[PET-MAD-S 1.6+D3(BJ) (machine-learned potential)] Ag2AlGaSe4 (I-4): formation energy = -0.62 eV/atom